Computed values

| Formula | Symmetry | Theory | Remark | Highest-frequency Γ mode without LO–TO splitting [cm^-1] |
|---|---|---|---|---|
| Ca3Mg4Y2 | P-3m1 | PET-OMAD-S (machine-learned potential) | without LO-TO splitting | 215 |
| Hg2Zn3S4Se | I-4m2 | PET-OMat-S (machine-learned potential) | without LO-TO splitting | 286 |
| TaIrAl | P-62m | PET-MAD-S 1.6 (machine-learned potential) | without LO-TO splitting | 339 |
| Sc2InSe | R-3m | GGA-PBEsol | without LO-TO splitting | 278 |
| Sc8PdCu2 | C2/m | GGA-PBEsol | without LO-TO splitting | 269 |
| Pt4Pd5Ge4 | I4/m | PET-OMat-S (machine-learned potential) | without LO-TO splitting | 217 |
| NiAgCu2Al6 | Cm | PET-OMat-S (machine-learned potential) | without LO-TO splitting | 370 |
| Ni6Zn2Ge | P-62m | GGA-PBEsol | without LO-TO splitting | 289 |
| Cs2TaBr2I4 | C2/m | SevenNet-l3i5 (machine-learned potential) | without LO-TO splitting | 183 |
| ZrBrCl | P21/m | rVV10 | without LO-TO splitting | 313 |
| CaGe2P2 | R-3m | rVV10 | without LO-TO splitting | 308 |
| Pt3Ni2Au | P4/mmm | EAM (force field) | without LO-TO splitting | 236 |
| IrNiSi | F-43m | PET-OMat-S (machine-learned potential) | without LO-TO splitting | 393 |
| V5Ru6Zn | Cmmm | PET-MAD-S 1.6 (machine-learned potential) | without LO-TO splitting | 295 |
| Lu2O2Se | P63/mmc | GGA-PBEsol | without LO-TO splitting | 540 |
| Ca2Mg3Ag | P63/mmc | GGA-PBEsol | without LO-TO splitting | 300 |
| Zr4NiGe | I422 | GGA-PBEsol | without LO-TO splitting | 255 |
| Zr5RuCo4 | P4/mmm | GGA-PBEsol | without LO-TO splitting | 231 |
| Ta4VMo | P4/mmm | GGA-PBEsol | without LO-TO splitting | 226 |
| Mg2AgInSe4 | Cm | PET-OMAD-S (machine-learned potential) | without LO-TO splitting | 303 |
| Sc3HfC2Sb2 | P3m1 | PET-OMat-S (machine-learned potential) | without LO-TO splitting | 519 |
| Ba3CuIn | C2/m | PET-OMAD-S (machine-learned potential) | without LO-TO splitting | 162 |
| La2Ir2Pt2P3 | I-4m2 | PET-MAD-S 1.6 (machine-learned potential) | without LO-TO splitting | 374 |
| CaY2Au3 | P4/mmm | GGA-PBEsol | without LO-TO splitting | 187 |